At the PBEsol ΔSCF on r2SCAN+rVV10 geometries level, a C atom (in CH3O3Zn; bonded to 3 H and O) of the adsorbed product of the step O-ZnMe* + O3 → O-Zn(OOOMe)* (earlier: ZnMe2 binds at O-H and loses Me as CH4) on hydroxylated α-cristobalite SiO$_2$(101) (single silanols, 4.9 OH/nm²) (0.61 nm⁻² coverage) (remark: not checked against measurements; the product may have lower forms) shows a core-level C 1s binding-energy shift (relative to C bonded to 3 H and Zn in gaseous ZnMe2) of 2.71 eV. At the PBEsol ΔSCF on r2SCAN+rVV10 geometries level, a C atom (in C9H23HfN3; bonded to 3 H and C; one of 3 alike) of the adsorbed product of the step O-Hf(NEtMe)3* + O → O-Hf(NEtMe)2(NMeCHMe)* + OH (earlier: Hf(NEtMe)4 binds at O-H and loses NEtMe as HNEtMe) on hydroxylated monoclinic HfO2(-111), with 2.3 terminal OH and 2.3 bridging OH per nm² (coverage 0.76 per nm²) (remark: not checked against measurements; the product may have lower forms) shows a C 1s core-level shift (CLS) relative to the C atom with 3 H and one C as nearest neighbors in the free Hf(NEtMe)4 molecule of -0.39 eV. At the PBEsol ΔSCF on r2SCAN+rVV10 geometries level, a C atom (in C13H17HfO; bonded to 3 H and C; one of 2 alike) of reacted Hf(MeCp)2Me(OMe) (split into C13H17ClHfO (with Cl from the slab, with no bond to the surface) and CH3 (on Si)) on Si(100)-(2×1):Cl with Cl–Si–Si–Cl dimers (0.42 nm⁻² coverage) (remark: not checked against measurements; other products may be lower) shows a core-level C 1s binding-energy shift (relative to C bonded to 3 H and C in gaseous Hf(MeCp)2Me(OMe)) of -0.61 eV. According to PBEsol ΔSCF on r2SCAN+rVV10 geometries, a C atom (bonded to H, 2 C and Mo, and to Ru of the surface; C-C 1.47 Å, C-Mo 2.41 Å, C-surface Ru 2.25 Å) of intact adsorbed Mo(C6H6)2 on bare Ru(0001) surface (0.99 nm⁻² coverage) (remark: not checked against measurements; partly dissociated, with a bond stretched by over 18%; at best metastable, as a reacted form is lower) has a core-level C 1s binding-energy shift (relative to C bonded to H, 2 C and Mo in gaseous Mo(C6H6)2, after adding the adsorbate-free surface's work function) of -0.44 eV. According to r2SCAN ΔSCF on r2SCAN+rVV10 geometries, a C atom (in C6H6N; bonded to H and 2 C; one of 4 alike) of the adsorbed product of the step OH* + aniline → NHPh* + H2O on hydroxylated monoclinic ZrO2(-111), with 4.5 bridging OH per nm² (coverage 0.75 per nm²) (remark: not checked against measurements; the product may have lower forms) has a core-level C 1s binding-energy shift (relative to C bonded to H and 2 C in gaseous aniline, C-C 1.39 to 1.40 Å) of -1.08 eV, an initial-state part of the C 1s shift (relative to C bonded to H and 2 C in gaseous aniline, C-C 1.39 to 1.40 Å) of 0.23 eV and a final-state (screening) part of the C 1s shift (relative to C bonded to H and 2 C in gaseous aniline, C-C 1.39 to 1.40 Å) of -1.31 eV. At the PBEsol ΔSCF on r2SCAN+rVV10 geometries level, a C atom (in C12H33HfN4; bonded to 3 H and C; 3.8 Å above the adsorbate-free surface's top heavy atom; one of 3 alike) of reacted Hf(NEtMe)4 (turned into C12H33HfN4 (with H from the slab, on O)) on amorphous Al$_2$O$_3$ surface at a coverage of 7.2 OH per nm² (0.45 nm⁻² coverage) (remark: not checked against measurements; one small patch, and a learned potential made the glass; the surface is metastable, as it has a lower form; other products may be lower) shows a C 1s core-level shift (CLS) relative to the C atom with 3 H and one C as nearest neighbors in the free Hf(NEtMe)4 molecule of -0.02 eV. According to HSE06 ΔSCF on r2SCAN+rVV10 geometries, a C atom (bonded to 3 H and N; one of 8 alike) of intact adsorbed Ti(NMe2)4 on bare amorphous InGaZnO4 (coverage 0.86 per nm²) (remark: not checked against measurements; one small patch, and a learned potential made the glass; at best metastable, as a reacted form is lower) has a C 1s core-level shift vs. C bonded to 3 H and N in gas-phase Ti(NMe2)4, averaged over 8 such atoms of 0.39 eV.